Task: estimate the r²SCAN+rVV10 result for triclinic V9Sc7O24 (P1).
Answer: formation energy per atom -3.20 eV per atom

Task: estimate the r²SCAN result for hexagonal In2SrAs2 (P63/mmc).
Answer: formation energy per atom -0.81 eV per atom

Task: estimate the r²SCAN result for trigonal GaRuMoZr3 (P3m1).
Answer: formation energy per atom -0.44 eV per atom

Q: What does r²SCAN give for monoclinic ordered Sc0.25In0.75N (Cm)?
A: The formation energy per atom is -0.54 eV per atom.

Task: estimate the vdW-DF-cx result for monoclinic InBiS (C2/m).
Answer: formation energy per atom -0.32 eV per atom

Task: estimate the r²SCAN0 result for tetragonal HfSr2O4 (P42/ncm).
Answer: formation energy per atom -3.47 eV per atom

Q: What does r²SCAN+rVV10 give for Hg3ZrS2Cl6 (P21/c)?
A: The formation energy per atom is -1.26 eV per atom.

Q: What does r²SCAN+rVV10 give for orthorhombic K2Te3 (Pnma)?
A: The formation energy per atom is -0.86 eV per atom.

Task: estimate the r²SCAN+rVV10 result for monoclinic Sc3AsTe (P21/m).
Answer: formation energy per atom -1.19 eV per atom

Task: estimate the r²SCAN result for trigonal YbCa2O3 (P-3m1).
Answer: formation energy per atom -3.20 eV per atom

Q: What does r²SCAN give for tetragonal FeTbGe (P4/nmm)?
A: The formation energy per atom is -0.56 eV per atom.

Q: What does r²SCAN+rVV10 give for ZnAlSbTe (R3m)?
A: The formation energy per atom is -0.38 eV per atom.

Task: estimate the r²SCAN result for FeCo7 (Fm-3m).
Answer: formation energy per atom -0.01 eV per atom

Q: What does r²SCAN give for trigonal Gd3As2Te (P-3m1)?
A: The formation energy per atom is -1.75 eV per atom.

Q: What does HSEsol give for BaTe3 (P-421m)?
A: The formation energy per atom is -1.05 eV per atom.

Task: estimate the r²SCAN result for monoclinic Pd8Fe3 (C2/m).
Answer: formation energy per atom -0.15 eV per atom

Q: What does r²SCAN give for Sc3AlO6 (Cmc21)?
A: The formation energy per atom is -3.65 eV per atom.

Task: estimate the r²SCAN+rVV10 result for orthorhombic HgPm6S4 (Cmcm).
Answer: formation energy per atom -1.86 eV per atom

Task: estimate the r²SCAN+U result for monoclinic LiTiHAs2O8 (Pc).
Answer: formation energy per atom -1.95 eV per atom

Q: What does r²SCAN give for triclinic V5Sn3Li4O16 (P1)?
A: The formation energy per atom is -2.28 eV per atom.

Task: estimate the r²SCAN result for tetragonal IrSr2O4 (I4/mmm).
Answer: formation energy per atom -2.18 eV per atom

Task: estimate the r²SCAN result for hexagonal AlMn3Mg2 (P63/mmc).
Answer: formation energy per atom -0.05 eV per atom

Q: What does r²SCAN give for rhombohedral NiTb7I12 (R-3)?
A: The formation energy per atom is -1.44 eV per atom.

Q: What does r²SCAN give for orthorhombic V2Cr2MgSe8 (Imm2)?
A: The formation energy per atom is -0.92 eV per atom.